DFT results

| Crystal | Space group | Case | Method | Calculated smallest direct gap [eV] |
|---|---|---|---|---|
| CdZn₂Se₃ | P3m1 | - | GW (G₀W₀@PBE) | 1.668 |
| In₅GaAl₂N₈ | Cm | -1.2% isotropic strain within the (001) plane | r2SCAN | 0.930 |
| InB₇N₈ | Cmm2 | under 4 GPa pressure | HSE06 | 3.954 |
| NaZnP | P4/nmm | ε_[001] = -1.5%, uniaxial | PBE | 0.898 |